PET-OMAD-S (machine-learned potential) run on KSr₄ (R-3m) finished: atomic volume = 54.4 Å^3/atom